{"formula": "tetragonal TiGeO₄", "sg": "No. 109", "case": "gallium at the germanium position, substituted fraction x = 1/8", "xc": "DFT (r2SCAN)", "a [Å]": 6.368, "lattice parameter c [Å]": 5.880, "⟨dNN⟩ (dopant site, 6-fold coordination) [Å]": 1.976, "ΔV/V (per-atom volumes) [%]": 0.587}
{"formula": "trigonal Ti₂Pt₂SSe₇", "sg": "No. 156", "case": "chlorine at the selenium position (site 6 of 7), substituted fraction x = 1/21", "xc": "r2SCAN+D3(BJ)", "a [Å]": 3.616, "lattice parameter c [Å]": 22.98, "⟨dNN⟩ (dopant site, 3-fold coordination) [Å]": 2.634, "ΔV/V (per-atom volumes) [%]": 0.936}
{"formula": "orthorhombic AuCu₂Zn", "sg": "No. 47", "xc": "DFT (r2SCAN)", "a [Å]": 2.784, "b-axis lattice constant [Å]": 3.487, "lattice parameter c [Å]": 5.578, "mass per unit volume [g/cm^3]": 11.94, "average nearest-neighbor distance ⟨dNN⟩ [Å]": 2.595, "minimum interatomic distance [Å]": 2.556}
{"formula": "cubic Mg₂GeO₄ (magnesium orthogermanate)", "sg": "No. 227", "case": "bismuth at the germanium position, substituted fraction x = 1/8", "xc": "DFT (r2SCAN)", "a [Å]": 8.327, "⟨dNN⟩ (dopant site, 4-fold coordination) [Å]": 2.092, "ΔV/V (per-atom volumes) [%]": 2.900}
{"formula": "monoclinic HfSn₃S₄Se₄", "sg": "No. 8", "xc": "HSE06+D3", "a [Å]": 12.53, "b-axis lattice constant [Å]": 7.454, "lattice parameter c [Å]": 6.458, "mass per unit volume [g/cm^3]": 5.389, "average nearest-neighbor distance ⟨dNN⟩ [Å]": 2.570, "β angle of the conventional unit cell [degrees]": 90.04}
{"formula": "monoclinic Ca₂Fe₂Ge₂N", "sg": "No. 12", "case": "carbon at the nitrogen position, substituted fraction x = 1/4", "xc": "DFT (r2SCAN)", "a [Å]": 10.69, "b-axis lattice constant [Å]": 3.966, "lattice parameter c [Å]": 6.935, "⟨dNN⟩ (dopant site, 2-fold coordination) [Å]": 1.748, "ΔV/V (per-atom volumes) [%]": 0.441}
{"formula": "rhombohedral NbMo₆", "sg": "No. 148", "xc": "DFT (r2SCAN)", "a [Å]": 11.86, "lattice parameter c [Å]": 2.746}
{"formula": "monoclinic YSc₂GaN₄", "sg": "No. 6", "case": "magnesium at the scandium position (site 2 of 2), substituted fraction x = 1/8", "xc": "DFT (r2SCAN)", "a [Å]": 4.779, "b-axis lattice constant [Å]": 3.593, "lattice parameter c [Å]": 6.444, "⟨dNN⟩ (dopant site, 4-fold coordination) [Å]": 2.147, "ΔV/V (per-atom volumes) [%]": -0.828}
{"formula": "chalcopyrite CdSnP2", "sg": "I-42d", "case": "Pb substituting for Cd, 1 in 8", "xc": "DFT (r2SCAN)", "a [Å]": 5.996, "lattice parameter c [Å]": 11.63, "⟨dNN⟩ (dopant site, 4-fold coordination) [Å]": 2.802, "ΔV/V (per-atom volumes) [%]": 2.368}
{"formula": "L12 TaCo₃", "case": "yttrium at the tantalum position, substituted fraction x = 1/8", "xc": "DFT-PBEsol", "a [Å]": 3.609, "⟨dNN⟩ (dopant site, 12-fold coordination) [Å]": 2.624, "ΔV/V (per-atom volumes) [%]": 1.639}
{"formula": "monoclinic Zr₂Ta₂MoC₅", "sg": "No. 12", "xc": "DFT (r2SCAN)", "a [Å]": 5.553, "b-axis lattice constant [Å]": 3.206, "lattice parameter c [Å]": 13.18}
{"formula": "orthorhombic Ba₂Au₃Zn₄Sn", "sg": "No. 21", "case": "copper at the zinc position (site 2 of 3), substituted fraction x = 1/12", "xc": "DFT (r2SCAN)", "a [Å]": 6.518, "b-axis lattice constant [Å]": 6.545, "lattice parameter c [Å]": 10.83, "⟨dNN⟩ (dopant site, 4-fold coordination) [Å]": 2.646, "ΔV/V (per-atom volumes) [%]": -0.562}
{"formula": "L12-ordered Au₃Cu", "case": "manganese at the copper position, 25% Mn-doped", "xc": "DFT (r2SCAN)", "a [Å]": 4.028, "⟨dNN⟩ (dopant site, 12-fold coordination) [Å]": 2.857, "ΔV/V (per-atom volumes) [%]": 1.381}
{"formula": "tetragonal La₂Ag₄ZnGa₃", "sg": "No. 115", "xc": "DFT (r2SCAN)", "a [Å]": 4.464, "lattice parameter c [Å]": 10.59}
{"formula": "BaSi4O9", "sg": "P-6c2", "case": "Nb substituting for Si (6-fold site), 1 in 8", "xc": "DFT (r2SCAN)", "a [Å]": 6.620, "lattice parameter c [Å]": 9.739, "⟨dNN⟩ (dopant site, 6-fold coordination) [Å]": 2.039, "ΔV/V (per-atom volumes) [%]": 7.388}
{"formula": "monoclinic RhTeBr", "sg": "No. 12", "xc": "HSE06+D3", "a [Å]": 13.49, "b-axis lattice constant [Å]": 3.720, "lattice parameter c [Å]": 6.766, "mass per unit volume [g/cm^3]": 6.846, "average nearest-neighbor distance ⟨dNN⟩ [Å]": 2.584, "β angle of the conventional unit cell [degrees]": 117.5}
{"formula": "monoclinic YGaI₄", "sg": "No. 12", "xc": "rVV10", "a [Å]": 15.53, "b-axis lattice constant [Å]": 4.440, "lattice parameter c [Å]": 8.057, "mass per unit volume [g/cm^3]": 4.584, "average nearest-neighbor distance ⟨dNN⟩ [Å]": 3.073, "average distance between I and its 3 nearest neighbours [Å]": 3.168}
{"formula": "cubic Sc₃AlO", "sg": "No. 221", "case": "germanium at the aluminum position, substituted fraction x = 1/8", "xc": "DFT (r2SCAN)", "a [Å]": 4.364, "⟨dNN⟩ (dopant site, 12-fold coordination) [Å]": 3.075, "ΔV/V (per-atom volumes) [%]": -0.498}
{"formula": "cubic WCr₄Al", "sg": "No. 216", "xc": "DFT (r2SCAN)", "a [Å]": 6.720}
{"formula": "hexagonal Sc₃ZnAl₃Si₂", "sg": "No. 189", "xc": "DFT (r2SCAN)", "a [Å]": 6.727, "lattice parameter c [Å]": 3.933}
{"formula": "orthorhombic Y₂MnS₄", "sg": "No. 36", "case": "arsenic at the sulfur position (site 4 of 4), substituted fraction x = 1/16", "xc": "DFT (r2SCAN)", "remark": "not the ground state", "a [Å]": 3.799, "b-axis lattice constant [Å]": 12.36, "lattice parameter c [Å]": 12.89, "⟨dNN⟩ (dopant site, 4-fold coordination) [Å]": 2.739, "ΔV/V (per-atom volumes) [%]": 0.220}
{"formula": "rhombohedral BiNiF₆", "sg": "No. 148", "case": "manganese at the nickel position, substituted fraction x = 1/4", "xc": "DFT (r2SCAN)", "a [Å]": 5.245, "lattice parameter c [Å]": 14.49, "⟨dNN⟩ (dopant site, 6-fold coordination) [Å]": 1.812, "ΔV/V (per-atom volumes) [%]": -0.649}
{"formula": "cubic Zr₆BiSb", "sg": "No. 200", "case": "arsenic at the bismuth position, substituted fraction x = 1/4", "xc": "DFT (r2SCAN)", "a [Å]": 5.623, "⟨dNN⟩ (dopant site, 12-fold coordination) [Å]": 3.048, "ΔV/V (per-atom volumes) [%]": -1.447}
{"formula": "monoclinic Ge₄SSe₃", "sg": "No. 4", "case": "silver at the germanium position (site 4 of 4), substituted fraction x = 1/16", "xc": "r2SCAN+rVV10", "a [Å]": 7.456, "b-axis lattice constant [Å]": 4.501, "lattice parameter c [Å]": 11.36, "⟨dNN⟩ (dopant site, 3-fold coordination) [Å]": 2.726, "ΔV/V (per-atom volumes) [%]": -1.004}